Y_C in 4H-silicon carbide [P63mc, hexagonal] (4H polytype, quasi-cubic (k) C site, charge +3, Y relaxed off the site, like an interstitial beside a vacancy) was studied in HSE06 (partly with r2SCAN force constants) + T-matrix (remark: not checked against measurements; the defect's scattering is probably a little low; a charged defect's resonance can depend on the cell's size; from a small supercell, whose images affect the defect strongly), where its minimum resonant phonon-scattering frequency, sharp or broad, from the phase shifts δ(ω) equals 3.9 THz.
Within r2SCAN + T-matrix, interstitial H in β-Ga2O3 [C2/m] (charge +1) (remark: not checked against measurements; the defect's scattering is probably a little low; a charged defect's resonance can depend on the cell's size) is found to have a minimum resonant phonon-scattering frequency, sharp or broad, from the phase shifts δ(ω) of 5.1 THz.
Interstitial Ni in alpha-Al2O3 [R-3c] (neutral) was studied in HSE06 (partly with r2SCAN force constants) + T-matrix (remark: not checked against measurements), where its minimum resonant phonon-scattering frequency, sharp or broad, from the phase shifts δ(ω) equals 2.2 THz.
Within r2SCAN + T-matrix, Zn_Al in wurtzite aluminum nitride (charge -1) (remark: not checked against measurements; the defect's scattering is probably a little low; a charged defect's resonance can depend on the cell's size) is found to have a minimum resonant phonon-scattering frequency, sharp or broad, from the phase shifts δ(ω) of 4.9 THz.
Within r2SCAN + T-matrix, C_i in diamond-cubic germanium [Fd-3m, cubic] (charge +1, 1 unpaired electron) (remark: not checked against measurements; leaves out scattering by the defect's spin or reorientation; rough, as its electronic state depends on the k-points) is found to have a minimum resonant phonon-scattering frequency, sharp or broad, from the phase shifts δ(ω) of 1.7 THz.
Within r2SCAN + T-matrix, H_i in ZB indium arsenide (charge +1) (remark: not checked against measurements; the defect's scattering is probably a little low; a charged defect's resonance can depend on the cell's size; the host's gap nearly or wholly closes in this functional; rough, as an atom is too loosely held to be harmonic) is found to have a minimum resonant phonon-scattering frequency, sharp or broad, from the phase shifts δ(ω) of 2.4 THz.
Within PBEsol (partly with r2SCAN force constants) + T-matrix, Si on Ga's site in ZnInGaO4 [R3m] (ordered model, charge +1) (remark: not checked against measurements; the defect's scattering is probably a little low; a charged defect's resonance can depend on the cell's size; the real, disordered material conducts heat much less well) is found to have a minimum resonant phonon-scattering frequency, sharp or broad, from the phase shifts δ(ω) of 4.7 THz.
Au_C in carbon [Fd-3m, cubic] (charge -1, 2 unpaired electrons) was studied in HSE06 (partly with r2SCAN force constants) + T-matrix (remark: not checked against measurements; leaves out scattering by the defect's spin or reorientation; rough, as its spin state depends on the k-points), where its minimum resonant phonon-scattering frequency, sharp or broad, from the phase shifts δ(ω) equals 3.2 THz.
A substitutional B impurity at the Zn site in zinc telluride (ZnTe) [#216] (q = +1) was studied in r2SCAN + T-matrix (remark: not checked against measurements; the defect's scattering is probably a little low; a charged defect's resonance can depend on the cell's size), where its minimum resonant phonon-scattering frequency, sharp or broad, from the phase shifts δ(ω) equals 2.5 THz.
Within r2SCAN + T-matrix, I_Si in silicon-I (charge +2, 1 unpaired electron) (remark: not checked against measurements; leaves out scattering by the defect's spin or reorientation) is found to have a minimum resonant phonon-scattering frequency, sharp or broad, from the phase shifts δ(ω) of 2.2 THz.
Within r2SCAN + T-matrix, Hf on Ga's site in wurtzite GaN [P63mc] (charge +1) (remark: not checked against measurements; the defect's scattering is probably a little low; a charged defect's resonance can depend on the cell's size) is found to have a minimum resonant phonon-scattering frequency, sharp or broad, from the phase shifts δ(ω) of 3.1 THz.
As_i in cubic boron phosphide (charge -1) was studied in HSE06 (partly with r2SCAN force constants) + T-matrix (remark: not checked against measurements; from a small supercell, whose images affect the defect strongly), where its minimum resonant phonon-scattering frequency, sharp or broad, from the phase shifts δ(ω) equals 4.1 THz.
As_B in zincblende boron nitride (neutral) was studied in PBEsol (partly with r2SCAN force constants) + T-matrix (remark: not checked against measurements; from a small supercell, whose images affect the defect strongly), where its minimum resonant phonon-scattering frequency, sharp or broad, from the phase shifts δ(ω) equals 6.8 THz.
Ta_Zn in wurtzite zinc oxide [P63mc, hexagonal] (charge +3) was studied in r2SCAN + T-matrix (remark: not checked against measurements; the defect's scattering is probably a little low; a charged defect's resonance can depend on the cell's size), where its minimum resonant phonon-scattering frequency, sharp or broad, from the phase shifts δ(ω) equals 1.2 THz.
P_Sn in rutile tin dioxide (charge +1) was studied in PBEsol (partly with r2SCAN force constants) + T-matrix (remark: not checked against measurements; the defect's scattering is probably a little low; a charged defect's resonance can depend on the cell's size), where its minimum resonant phonon-scattering frequency, sharp or broad, from the phase shifts δ(ω) equals 4.4 THz.
C_As in zincblende gallium arsenide (charge -1) was studied in r2SCAN + T-matrix (remark: not checked against measurements; the defect's scattering is probably a little low; a charged defect's resonance can depend on the cell's size), where its minimum resonant phonon-scattering frequency, sharp or broad, from the phase shifts δ(ω) equals 3.5 THz.
Within PBEsol (partly with r2SCAN force constants) + T-matrix, Al_Ge in argutite (germanium dioxide) (charge -1) (remark: not checked against measurements; the defect's scattering is probably a little low; a charged defect's resonance can depend on the cell's size) is found to have a minimum resonant phonon-scattering frequency, sharp or broad, from the phase shifts δ(ω) of 6.0 THz.
Within PBEsol (partly with r2SCAN force constants) + T-matrix, B on O's site in MgO [Fm-3m] (charge +3, B relaxed off the site, like an interstitial beside a vacancy) (remark: not checked against measurements; the defect's scattering is probably a little low; a charged defect's resonance can depend on the cell's size) is found to have a minimum resonant phonon-scattering frequency, sharp or broad, from the phase shifts δ(ω) of 4.7 THz.
Within r2SCAN + T-matrix, Cu_i in cubic boron arsenide (charge +1) (remark: not checked against measurements) is found to have a minimum resonant phonon-scattering frequency, sharp or broad, from the phase shifts δ(ω) of 3.2 THz.
F_i in monoclinic hafnium oxide [P21/c, monoclinic] (charge -1) was studied in r2SCAN + T-matrix (remark: not checked against measurements; the defect's scattering is probably a little low; a charged defect's resonance can depend on the cell's size; the host's anharmonic force constants fit less well than usual), where its minimum resonant phonon-scattering frequency, sharp or broad, from the phase shifts δ(ω) equals 4.8 THz.
Sc_In in cubic indium oxide (C2-symmetric In site, charge +2) was studied in PBEsol (partly with r2SCAN force constants) + T-matrix (remark: not checked against measurements; the defect's scattering is probably a little low; a charged defect's resonance can depend on the cell's size), where its minimum resonant phonon-scattering frequency, sharp or broad, from the phase shifts δ(ω) equals 4.3 THz.
Within HSE06 (partly with r2SCAN force constants) + T-matrix, Zr_Si in zincblende Ge0.5Si0.5 (ordered model, neutral, Zr relaxed off the site) (remark: not checked against measurements; from a small supercell, whose images affect the defect strongly; the real, disordered material conducts heat much less well) is found to have a minimum resonant phonon-scattering frequency, sharp or broad, from the phase shifts δ(ω) of 2.1 THz.
Within HSE06 (partly with r2SCAN force constants) + T-matrix, C_In in ZB indium phosphide (charge +1) (remark: not checked against measurements; the defect's scattering is probably a little low; a charged defect's resonance can depend on the cell's size) is found to have a minimum resonant phonon-scattering frequency, sharp or broad, from the phase shifts δ(ω) of 3.2 THz.
Within r2SCAN + T-matrix, Zn_Cd in zincblende cadmium telluride (neutral) (remark: not checked against measurements; a lower structure may have been missed; this charge state may not be the stable one) is found to have a minimum resonant phonon-scattering frequency, sharp or broad, from the phase shifts δ(ω) of 1.6 THz.